Computed values

According to harmonic transition-state theory on r2SCAN+rVV10//rev-vdW-DF2, the reaction Co(CH3CH(CH2)CH3)(tmeda)Cl* + H* → Co(tmeda)Cl* + CH3CH(CH3)CH3* on Al/Co-terminated CoAl(110) (tmeda: tetramethylethylenediamine) (remark: the same calculation in rev-vdW-DF2 missed its lab check on barriers; the energy of spin polarization is rev-vdW-DF2's; may be too high, as its change with spin is borrowed; the barrier may be far too high, as the path may not begin at the reactant's lowest pose; the path may not begin at the reactant's pose; the slab's lower magnetic state isn't used; further bonds break past the saddle) has a log10 of the reverse rate constant in s⁻¹ at 300 °C, per site at unit coverages of -1.5.
According to HSE06 (partly with r2SCAN force constants) + T-matrix and Boltzmann transport, the Ge(In) defect in rhombohedral zinc indium gallium oxide ZnInGaO₄ (No. 160) (ordered host, defect charge +1, defect density 1E20/cm³, carrier scattering of phonons omitted, direction-averaged) (remark: the same calculation in r2SCAN missed its lab check on dopants that give free carriers; the real, disordered material conducts heat much less well) has a lattice thermal conductivity κL at 300 K in the mass-only approximation for defect scattering of 24.8 W/(m·K).
According to HSE06 on r2SCAN+rVV10 geometries, tetragonal (P42/nmc) HfO2 with Mg on 9.38% of the cation sites and compensating vacancies on 4.69% of the O sites (stress-free, one quasi-random Hf29Mg3O61 cell) (remark: not checked against measurements; the tetragonal cell is distorted, and is tetragonal only on average; nearer to cubic than to tetragonal) has a highest occupied level relative to that of the polar Pca2_1 phase, aligned at the anions of -0.23 eV and a CBO with respect to the polar Pca21 phase, aligned at the anions of 0.52 eV.
According to LDA, rs-Ga₀.₇₅Sc₀.₂₅N with 16.7 cation% Y (0 GPa, Ga₂₈Sc₁₂Y₈N₄₈ quasirandom supercell, single configuration) (remark: the same calculation in HSE06 missed its lab check) has a calculated energy gap (counting any defect levels) of 1.39 eV.